Simulation summary

PBEsol predicts that a neutral Sb antisite on the Ga site (Sb_Ga) (site 2 of 4) in Ga7AsSb6 (space group Imm2) (supercell size: 28 atoms) has a calculated E_LUMO − E_HOMO of 0.000 eV.
r2SCAN predicts that F substituting for O (next to 2 Ru) in Ba2TaRuO6 (space group Cmmm) (1 in 18) has an a-axis lattice constant of 8.145 angstrom, a lattice constant b of 8.144 angstrom, a lattice constant c of 4.077 angstrom, a mean dopant–neighbour distance over the 2 closest atoms of 2.149 angstrom and a relative change in mean atomic volume of 0.923 %.
HSE06 gives a Pb dopant on a Si site (Pb_Si) in Sc5Si3 (space group P6_3/mcm) (site fraction 1/12) (remark: doubtful: it includes the strain energy of another functional's geometry) a substitution energy of 0.99 eV.
PBEsol+D3(BJ) predicts that K2Mg2Si2O7 (space group P-31m) has a calculated largest energy gap near the Fermi level of 5.152 eV and a calculated E_LUMO − E_HOMO of 5.152 eV.
r2SCAN gives RuNiAl12 (space group Amm2) an a-axis lattice constant of 8.765 angstrom, a lattice constant b of 7.468 angstrom and a lattice constant c of 6.502 angstrom.
SevenNet-l3i5 (machine-learned potential) gives Ca4InSnGe4 (space group P4/m) an enthalpy of formation of -0.56 eV/atom.
r2SCAN+SOC predicts that an Ag dopant on a Mg site (Ag_Mg) (next to 3 Mg, 3 Pd and 1 Zn) in Mg6Pd2Zn (space group P-3m1) (site fraction 1/24) has a D(E) averaged from about 0.4 eV below to about 0.4 eV above EF of 0.280 states/eV per atom.
PBEsol gives the (11-20) face of Sc4Ir2Si (space group R-3m) (slab thickness = 11.3 Å) a D(E) averaged from about 0.2 eV below to about 0.2 eV above EF of 0.651 states/eV per atom.
HSE06 predicts that GaAl4P2Sb3 (space group Cm) has a calculated min. direct gap of 1.641 eV.
PET-OMat-S (machine-learned potential) predicts that a neutral C-site vacancy (V_C) (next to 4 Si) in Sn3Si5C2Ge6 (space group P1) (pure-element reservoirs, 32-atom supercell) has a defect formation energy of -0.30 eV.
r2SCAN predicts that Mg3Pt7 (space group C2/m) has an a-axis lattice constant of 14.29 angstrom, a lattice constant b of 3.952 angstrom, a lattice constant c of 5.551 angstrom, a ρ_calc of 15.62 g/cm3, a mean nearest-neighbour distance of 2.734 angstrom and an interaxial angle β in the conventional cell of 102.7 °.
HSE06 gives the (010) face of Ga2Si2O7 (space group P2_1/c) (slab thickness = 14.1 Å) a calculated bandgap energy of 4.66 eV.
HSE06 gives Tl4Ga4S6TeSe (space group Cm) (remark: doubtful: it relaxed to a cell whose proportions differ from the given one's by over 8%) a calculated bandgap energy of 1.53 eV.
r2SCAN gives the (11-20) face of Y2SSeH2 (space group P-3m1) (slab thickness = 9.4 Å) an IP of 5.12 eV.
TM predicts that ordered HfTe1.75S0.25 (space group P3m1) (remark: doubtful: it includes the strain energy of another functional's geometry) has an enthalpy of formation of -0.95 eV/atom.
HSE06 predicts that the (0001) face of NpBr3 (space group P6_3/m) (slab thickness = 4.4 Å) has a net magnetic moment μ of 1.00 Bohr magnetons per atom.
BEEF-vdW predicts that the (010) face of ordered Hg0.25Zn0.75Te (space group Cm) (slab thickness = 6.5 Å) (remark: doubtful: it includes the strain energy of another functional's geometry) has a surface energy per unit area of 0.25 J m-2.
optPBE-vdW predicts that the (11-20) face of YScAsTe (space group R3m) (slab thickness = 10.0 Å) (remark: doubtful: it includes the strain energy of another functional's geometry) has a surface energy per unit area of 1.09 J m-2.
PBEsol gives HfMn2O3 (space group P-62c) a V/N of 11.0 Å3/atom.
HSE06 gives the (11-20) face of CoPd (space group P-6m2) (slab thickness = 6.6 Å) a calculated bandgap energy of 0.00 eV. When bulk Pd0.5Co0.5 (alloy) is measured, the band gap is 0 eV (metallic, no gap).
mBEEF gives a neutral Au vacancy in Ba2AuO2Cl (space group R-3m) (42-atom cell) a net μ_spin per cell of 1 Bohr magnetons and a maximum local spin moment of 0.060 Bohr magnetons.
HISS gives the (100) face of YHOSe (space group P2_1/m) (slab thickness = 10.3 Å) an electron affinity (EA) of 2.45 eV.
r2SCAN gives the (100) face of InAu2Sb (space group Pmmn) (slab thickness = 4.3 Å) (remark: doubtful: it includes the strain energy of another functional's geometry) a surface energy per unit area of 0.62 J m-2.
LDA gives a neutral Pt-on-In antisite (3-fold site) in BaPtIn5 (space group P4/mmm) (28-atom cell) a D(E) averaged from about 0.4 eV below to about 0.4 eV above EF of 0.419 states/eV per atom.